Simulation summary

Q: What does PET-OMAD-S (machine-learned potential) give for hexagonal HfN [P63/mmc, no. 194]?
A: The elastic stiffness coefficient c44 is 139.2 GPa, the ν (Hill average) is 0.245, the longitudinal sound velocity v_l (polycrystalline) is 5.663 km s⁻¹, the shear sound speed (polycrystalline) is 3.291 km s⁻¹ and the θ_D from the mean sound velocity is 483.9 K.
Experimentally, HfN (Fm-3m) has a Debye temperature of 421 K (calorimetric). Experimentally, HfN (cubic, Fm-3m) has a Poisson's ratio of 0.25.

Q: What does PET-OMat-S (machine-learned potential) give for rhombohedral InGaNAs [R3m, no. 160]?
A: The elastic stiffness coefficient c44 is 25.49 GPa.

Q: What does PET-OMAD-S (machine-learned potential) give for tetragonal In4AsPN2 [P-42m, no. 111]?
A: The elastic stiffness coefficient c44 is 37.32 GPa, the ν (Hill average) is 0.308, the Vickers hardness predicted by an empirical model is 5.578 GPa, the longitudinal sound velocity v_l (polycrystalline) is 4.720 km s⁻¹, the shear sound speed (polycrystalline) is 2.487 km s⁻¹ and the θ_D from the mean sound velocity is 301.9 K.

Task: estimate the MACE-MPA-0 (machine-learned potential) result for TiTaB2 [R-3m].
Answer: elastic stiffness coefficient c44 180.5 GPa, ν (Hill average) 0.259, longitudinal sound velocity v_l (polycrystalline) 6.904 km s⁻¹, shear sound speed (polycrystalline) 3.935 km s⁻¹ and θ_D from the mean sound velocity 571.6 K